[r²SCAN] SnCuAgY (space group F-43m): energy of formation = -0.34 eV per atom
[r²SCAN+D3(BJ)] LuSe5 (space group Cmcm): energy of formation = -0.71 eV per atom
[HSE06] Au5PtPdFe (space group Pmm2) (remark: not the ground state): energy of formation = -0.09 eV per atom
[LDA] Au4In3Sn3 (space group P3m1) (remark: doubtful: it includes the strain energy of another functional's geometry): energy of formation = -0.23 eV per atom
[PBE+U] SnCr3PbO9 (space group Cc): energy of formation = -1.81 eV per atom
[r²SCAN] Cu4PtCo2 (space group Imm2): energy of formation = 0.05 eV per atom
[PBEsol] In7P3AsSb3 (space group Imm2): energy of formation = 0.03 eV per atom
[BEEF-vdW] ZnCuAgGeTe4 (space group I-4) (remark: doubtful: it includes the strain energy of another functional's geometry): energy of formation = -0.15 eV per atom
[HSE06] NiRuNbHf (space group P4mm) (remark: doubtful: it includes the strain energy of another functional's geometry): energy of formation = -0.42 eV per atom
[r²SCAN] URh2Ga2 (space group Fmmm): energy of formation = -0.68 eV per atom
[PBEsol] Co6Hf4ZnMg3 (space group Pm): energy of formation = -0.09 eV per atom
[LDA] Ir8Ta (space group I4/mmm) (remark: doubtful: it includes the strain energy of another functional's geometry): energy of formation = -0.24 eV per atom